Calculated properties

At the rev-vdW-DF2 level, Al/Ir-terminated IrAl(110) with adsorbed Al(CH2CHCH2)(C2H5) shows a d(Al_ads–Ir_surf), shortest of 2.54 Å, a d_min(Al_ads-Al_surf) of 2.60 Å, a d(C_ads–Al_surf), shortest of 2.34 Å, a d(C_ads–Ir_surf), shortest of 2.20 Å, a d_max(Al-C) within the adsorbate of 2.18 Å and a largest C-C bond length inside the adsorbate of 1.53 Å.
According to rev-vdW-DF2, AlH2F on the (111) surface of iridium (remark: a bond is so stretched that an adsorbate may be little more than its pieces) has a d(Al_ads–Ir_surf), shortest of 2.45 Å, a d(H_ads–Ir_surf), shortest of 1.62 Å and an Al–F bond length in the adsorbate of 1.65 Å.